First-principles data

According to optB86b-vdW, orthorhombic FeCoB₂ (space group Amm2) (+3% biaxial strain in the (100) plane, other dimensions held) has a DOS near EF (about ±0.2 eV) of 0.678 states/eV per atom, an average band velocity magnitude at EF of 2.015 10⁵ m/s, a spin polarisation of the electronic states near the Fermi level of -32.50 % and a maximum local spin moment of 1.036 μ_B.

At the HSEsol level, YRu3AlSb (space group P-6m2) shows a calculated bandgap of 0.00 eV.

According to BLYP, orthorhombic TaOsP (space group Pnma) has a DOS near EF (about ±0.4 eV) of 0.392 states/eV per atom.

According to PET-OMat-S (machine-learned potential), hexagonal ZrCo₆Ge₄Si₂ (space group P-6m2) has a heat of formation of -0.43 eV atom⁻¹.

At the LDA+U level, orthorhombic Hg₃ZnS₄ (space group Amm2) (Ima2 order) (remark: doubtful: it includes the strain energy of another functional's geometry) shows a total energy with respect to the P-43m-ordered phase of 13.49 meV atom⁻¹.

According to DFT-HSE06, monoclinic Ag₂ZnSnSe₂Te₂ (space group C2) has a calculated bandgap of 0.54 eV.

According to DFT-PBEsol, monoclinic Rh₄NiAgAl₆ (space group C2/m) has a heat of formation of -0.80 eV atom⁻¹.

According to DFT-HSE06, Rb3KCu2As2 (space group Pm) has a calculated minimum vertical band gap of 1.698 eV.